H2 adsorbed on Si-terminated TaSi2(10-12) precovered with 11.8 Si per nm², 1.53 nm² cell
functional: optB88-vdW//rev-vdW-DF2
remark: the same calculation in rev-vdW-DF2 missed its lab check on clean surfaces
adsorption energy (negative if bound): -0.09 eV
change in adsorption energy from the clean surface (positive if weaker): -0.02 eV

ZnEt2 adsorbed on 4H-SiC(000-1), with one H on each top C atom, coverage 1.02 per nm², intact
functional: ωB97M-V//r2SCAN+rVV10
remark: not checked against measurements
adsorption energy (negative if bound): -0.57 eV

Al(dmap)(CH3)2 adsorbed on Al-terminated θ-CuAl2(001) precovered with 3.3 dmap per nm², 1.83 nm² cell, dmap: 1-dimethylamino-2-propoxide
functional: rev-vdW-DF2
remark: this method missed its lab check on clean surfaces
adsorption energy (negative if bound): -0.57 eV

AlMe2(OiPr) adsorbed on hydroxylated wurtzite ZnO(0001), with 5.6 bridging OH per nm², associative (non-dissociative) adsorption at 0.92 nm⁻²
functional: RPBE-D3//r2SCAN+rVV10
remark: not checked against measurements; the slab has an unscreened polarization field; counts from the monomer, though the vapour can be largely dimers; a bond of the surface opens
adsorption energy (negative if bound): -2.78 eV

GeH4/Si0.5Ge0.5(100) with OH bonded to the dimer Si and H bonded to the dimer Ge, alternating from side to side along the row, associative (non-dissociative) adsorption at 0.82 nm⁻²
functional: ωB97M-V//r2SCAN+rVV10
remark: not checked against measurements; one random arrangement of the alloy
adsorption energy (negative if bound): -0.33 eV

O3 adsorbate on Ru(0001) with a preadsorbed Me-amd density of 3.1 nm⁻², 1.59 nm² cell, Me-amd: N,N'-dimethylacetamidinate
functional: RPBE//rev-vdW-DF2
remark: the same calculation in rev-vdW-DF2 missed its lab check on clean surfaces; includes a transfer of charge that depends on the cell, and is probably overstated; an adsorbed state may be short-lived; only a state on top of the layer, and a chemisorbed one may have been missed; it may split as it lands
adsorption energy (negative if bound): -1.22 eV

(CH3)3CNH2 on I-precovered Mo(110) (5.3 I/nm²), A = 1.12 nm²
functional: r2SCAN+rVV10//rev-vdW-DF2
remark: the same calculation in rev-vdW-DF2 missed its lab check on clean surfaces
adsorption energy (negative if bound): -0.89 eV
change in adsorption energy from the clean surface (positive if weaker): 0.59 eV

MeNH2 adsorbed on bare monoclinic HfO2(-111), associative (non-dissociative) adsorption at 0.76 nm⁻²
functional: ωB97M-V//r2SCAN+rVV10
adsorption energy (negative if bound): -1.63 eV

AlF adsorbed on Rh(100)
functional: r2SCAN+rVV10//rev-vdW-DF2
remark: the same calculation in rev-vdW-DF2 missed its lab check
adsorption energy (negative if bound): -4.21 eV
formation energy (against Al(s), HF(g) and H2(g)): -3.75 eV

Al(N(CH3)2)2(CH3O) adsorbed on Al-terminated D023-ZrAl3(110)
functional: rev-vdW-DF2
remark: this method missed its lab check
adsorption energy (negative if bound): -3.44 eV
formation energy (against Al(s), CH4(g), NH3(g), H2O(g) and H2(g)): 0.31 eV

adsorbed O2 on an unsupported MoSe2 monolayer, associative (non-dissociative) adsorption at 0.66 nm⁻²
functional: r2SCAN+rVV10
remark: not checked against measurements; at best metastable, as a reacted form is lower in r2SCAN+rVV10
adsorption energy (negative if bound): -0.11 eV

SiH3(NMe2) adsorbed on Ge(111), with one Cl on each top Ge atom, associative (non-dissociative) adsorption at 0.80 nm⁻²
functional: rev-vdW-DF2//r2SCAN+rVV10
remark: not checked against measurements
adsorption energy (negative if bound): -0.38 eV

SiCl4 adsorbed on Si-terminated NiSi2(111) precovered with 15.6 Ni per nm², A = 1.15 nm²
functional: rev-vdW-DF2
remark: this method missed its lab check on clean surfaces
adsorption energy (negative if bound): -0.87 eV

HNMe2 adsorbed on bare zinc-blende ZnS(110), associative (non-dissociative) adsorption at 0.82 nm⁻²
functional: ωB97M-V//r2SCAN+rVV10
remark: the same calculation in r2SCAN+rVV10 missed its lab check
adsorption energy (negative if bound): -1.50 eV

pyridine adsorbed on bare diamond(100), with symmetric dimers (2×1), coverage 0.99 per nm², intact
functional: rev-vdW-DF2//r2SCAN+rVV10
remark: the same calculation in r2SCAN+rVV10 missed its lab check
adsorption energy (negative if bound): -5.57 eV

MoO2Cl adsorbed on Si-terminated Mo3Si(110) precovered with 8.9 O per nm², A = 1.35 nm²
functional: r2SCAN+rVV10//rev-vdW-DF2
remark: the same calculation in rev-vdW-DF2 missed its lab check on clean surfaces; the surface itself rearranges; the layer rearranges into a higher form than its reference, and a lower one may exist; the layer has a lower arrangement that the search missed
adsorption energy (negative if bound): -4.56 eV
change in adsorption energy from the clean surface (positive if weaker): -0.04 eV

Mo(CO)6 adsorbed on fluorinated bixbyite In2O3(111) with 3.4 bridging F per nm², associative (non-dissociative) adsorption at 0.56 nm⁻²
functional: RPBE-D3//r2SCAN+rVV10
remark: not checked against measurements
adsorption energy (negative if bound): -0.52 eV

HN(CH3)2 adsorbate on a Sc/Si-terminated ScSi(010) slab (bulk axes c < a < b)
functional: RPBE//rev-vdW-DF2
remark: the same calculation in rev-vdW-DF2 missed its lab check
adsorption energy (negative if bound): -0.52 eV
formation energy (against CH4(g), NH3(g) and H2(g)): 1.67 eV

CH3CHCH2 adsorbed on Si-terminated CoSi2(111) precovered with 16.1 Si per nm², 1.12 nm² cell
functional: RPBE//rev-vdW-DF2
remark: the same calculation in rev-vdW-DF2 missed its lab check on clean surfaces
adsorption energy (negative if bound): -0.49 eV
change in adsorption energy from the clean surface (positive if weaker): -0.69 eV

Si3H8 adsorbed on (100)-oriented, Co/Si-terminated CoSi after prior adsorption of 3.4 CO per nm², A = 1.17 nm²
functional: optB88-vdW//rev-vdW-DF2
remark: the same calculation in rev-vdW-DF2 missed its lab check on clean surfaces; it may split as it lands
adsorption energy (negative if bound): -2.26 eV

Al(iPr-amd)(C2H5)2 adsorbed on Al-terminated NiAl(100), iPr-amd: N,N'-diisopropylacetamidinate
functional: r2SCAN+rVV10//rev-vdW-DF2
remark: the same calculation in rev-vdW-DF2 missed its lab check; a bond is so stretched that an adsorbate may be little more than its pieces
adsorption energy (negative if bound): -2.44 eV
formation energy (against Al(s), CH4(g), NH3(g) and H2(g)): 6.96 eV

SiH4 adsorbed on Ru/Si-terminated CsCl-type RuSi(110) precovered with 6.2 CO per nm², A = 0.97 nm²
functional: RPBE//rev-vdW-DF2
remark: the same calculation in rev-vdW-DF2 missed its lab check on clean surfaces; it may split as it lands
adsorption energy (negative if bound): 0.01 eV

NiCp2 adsorbed on Ni/Si-terminated NiSi(111) precovered with 2.6 N(CH3)2 per nm², A = 1.54 nm²
functional: rev-vdW-DF2
remark: this method missed its lab check on clean surfaces
adsorption energy (negative if bound): -1.15 eV
change in adsorption energy from the clean surface (positive if weaker): 0.75 eV

SiCl4 adsorbate on delta-Ni2Si(100) indexed with b < a < c, Ni termination, precovered with SiCl at 3.8 nm⁻², A = 1.05 nm²
functional: RPBE//rev-vdW-DF2
remark: the same calculation in rev-vdW-DF2 missed its lab check on clean surfaces
adsorption energy (negative if bound): 0.38 eV
change in adsorption energy from the clean surface (positive if weaker): 0.29 eV

Ta(NtBu)(NEt2)3 adsorbed on bare AlN(10-10), coverage 0.59 per nm², intact
functional: rev-vdW-DF2//r2SCAN+rVV10
remark: not checked against measurements; partly dissociated, with a bond stretched by over 18%
adsorption energy (negative if bound): -4.08 eV

SiHMe3 adsorbed on GaN(0001), with OH on three in four of the top Ga atoms and H2O on the rest, associative (non-dissociative) adsorption at 0.95 nm⁻²
functional: HSE06-D3//r2SCAN+rVV10
remark: not checked against measurements; the slab has an unscreened polarization field; the surface is metastable, as it has a lower form
adsorption energy (negative if bound): -0.40 eV

Al(N(CH3)2)2(iPr-amd) adsorbed on Al/Cu-terminated η2-CuAl(001) (axes b < c < a), iPr-amd: N,N'-diisopropylacetamidinate
functional: rev-vdW-DF2
remark: this method missed its lab check
adsorption energy (negative if bound): -2.58 eV
formation energy (against Al(s), CH4(g), NH3(g) and H2(g)): 6.19 eV

IrCp(CO)2 adsorbed on Ir(211) precovered with 7.7 CO per nm², A = 1.82 nm²
functional: RPBE//rev-vdW-DF2
remark: the same calculation in rev-vdW-DF2 missed its lab check on clean surfaces; an adsorbate's ring lies on the surface, and has nearly left its metal; an adsorbed state may be short-lived
adsorption energy (negative if bound): 0.72 eV

RuCp2 adsorbed on hydroxylated α-Al2O3(1-102), with 4.1 terminal OH and 4.1 bridging OH per nm², associative (non-dissociative) adsorption at 0.82 nm⁻²
functional: RPBE-D3//r2SCAN+rVV10
remark: not checked against measurements
adsorption energy (negative if bound): -0.85 eV

HI on Si-terminated tetragonal MoSi2(112) with 6.5 preadsorbed I atoms per nm², A = 1.24 nm²
functional: r2SCAN+rVV10//rev-vdW-DF2
remark: the same calculation in rev-vdW-DF2 missed its lab check on clean surfaces; the surface itself rearranges; the layer has a lower arrangement that the search missed
adsorption energy (negative if bound): -0.31 eV

NH2 adsorbate on MgO(111) hydroxylated to 13.1 bridging OH per nm², associative (non-dissociative) adsorption at 1.09 nm⁻²
functional: rev-vdW-DF2//r2SCAN+rVV10
remark: not checked against measurements
adsorption energy (negative if bound): -0.28 eV

MoO2Cl2/fluorinated rutile-GeO2(110) (F_t 5.6 nm⁻², F_br 5.6 nm⁻²), associative (non-dissociative) adsorption at 0.93 nm⁻²
functional: ωB97M-V//r2SCAN+rVV10
remark: not checked against measurements; depends on the slab's thickness; at best metastable, as a reacted form is lower in r2SCAN+rVV10
adsorption energy (negative if bound): -0.51 eV